r2SCAN+SOC gives Sn₃BaS₆ in #11 a SOC-induced valence-band spin splitting of 0.00 meV, a valence-band spin-splitting constant of 0.00 eV Å, a SOC-induced conduction-band spin splitting of 0.00 meV and a conduction band spin splitting parameter αc of 0.00 eV Å.

DFT-r2SCAN gives BaO₂ in #64 an effective mass of electrons of 4.20 m_e.